La2Rh3AuGe4 (space group P-4m2, No. 115) was studied in DFT-r2SCAN, where its unscreened Drude plasma frequency ħω_p equals 4.05 eV, its lowest bare plasma energy over all polarisations equals 2.33 eV, its energy of the lowest plasmon mode equals 14.96 eV, its −ε′/ε″ (633 nm) equals 0.21, its solar absorptance αs (opaque) equals 41 % and its VLT (10 nm film) equals 39 %. Within r2SCAN+rVV10, KNaPt(CN)4·3H2O (space group Cc, No. 9) is found to have an elastic modulus c11 of 46.5 GPa, an elastic modulus c12 of 21.4 GPa, an elastic modulus c13 of 21.7 GPa, an elastic modulus c22 of 43.1 GPa, an elastic modulus c23 of 18.9 GPa and an elastic modulus c33 of 37.9 GPa. Within DFT-r2SCAN, RbCrO3Cl (rubidium chlorochromate) (space group P2_1/c, No. 14) is found to have an elastic modulus c46 of 1.0 GPa. Within DFT-r2SCAN, CrMnGaC (space group R3m, No. 160) is found to have an ωp of 1.36 eV, an rms Fermi velocity ⟨v_F²⟩^(1/2) of 1.64 ×10⁵ m/s, a resistivity–mean free path product (ρλ) of 50.0 ×10⁻¹⁶ Ω m², a minimum plasma frequency of 0.40 eV, a max. plasma freq. of 1.64 eV and a figure of merit ρλ along the optimal transport axis of 34.5 ×10⁻¹⁶ Ω m². Within DFT-HSE06, HoCrBr6 (space group C2, No. 5) (remark: 4f moments left out) is found to have a largest sphere-integrated Cr moment magnitude of 2.93 μB. AgSeO3 (space group C2/m, No. 12) was studied in r2SCAN+rVV10, where its effective mass of electrons equals 2.00 m₀. Within r2SCAN+U, Ba3LaTi4O12 (space group P4/mmm, No. 123) is found to have a principal EFG component Vzz at the La site of -3.20 ×10²¹ V/m², an EFG asymmetry parameter η at the La site of 0.00, an unsigned quadrupole coupling constant (QCC) of La of 15.9 MHz, a highest pure quadrupole resonance frequency of lanthanum of 3.42 MHz, a principal EFG component Vzz at the Ti site of 0.79 ×10²¹ V/m² and an EFG asymmetry parameter η at the Ti site of 0.28. Ba5SrIn6 (space group Immm, No. 71) was studied in DFT-r2SCAN, where its smallest indium–indium separation d_min equals 3.45 angstrom, its distance between the nearest strontium and indium atoms equals 3.46 angstrom and its distance between the nearest barium and indium atoms equals 3.57 angstrom. Within r2SCAN+rVV10, SrNi (space group P6_3/mmc, No. 194) is found to have a smallest nickel–nickel separation d_min of 2.34 angstrom and a distance between the nearest strontium and nickel atoms of 3.08 angstrom. Within r2SCAN shifted to the HSE06 gap, EuBi2O4I (space group P4/mmm) is found to have an index of refraction at 589 nm for light polarized perpendicular to the c-axis of 2.50 and a nc(589 nm) of 2.38. NaVCl2F4 (space group C2/m, No. 12) was studied in r2SCAN shifted to the HSE06 gap, where its principal refractive index at 589 nm (axis inclined 3° to c) equals 1.71, its refractive index n along [010] at λ = 589 nm equals 1.71 and its refractive index at 589 nm nearly normal to the bc plane equals 2.65. CrMn2Co (space group P4/mmm) was studied in DFT-r2SCAN (remark: metallic, and in good metals electrons carry most of the heat), where its K/μ equals 1.23, its speed of sound (longitudinal) equals 5.85 km/s, its vt equals 3.65 km/s, its average elastic wave velocity vm equals 4.03 km/s, its Debye temperature equals 515 K and its minimum phonon thermal conductivity equals 1.4 W/m-K. Within DFT-r2SCAN, CsMnO4 (cesium permanganate) (space group Pnma, No. 62) is found to have an effective mass of electrons of 8.80 m₀. Within DFT-r2SCAN, Y2Mg2In (space group Cmmm, No. 65) is found to have an Y local moment of 0.34 μB and a Mg local moment of 0.05 μB. Within DFT-r2SCAN, W2Ru3Ir3 (space group Pm, No. 6) (remark: metallic, and in good metals electrons carry most of the heat) is found to have a K/μ of 1.65, a speed of sound (longitudinal) of 6.00 km/s, a vt of 3.47 km/s, an average elastic wave velocity vm of 3.86 km/s, a Debye temperature of 474 K and a minimum phonon thermal conductivity of 1.2 W/m-K. Within r2SCAN+rVV10, NaTl3Be2Cl8 (space group P-3m1) is found to have an enthalpy of formation of -1.58 eV atom⁻¹.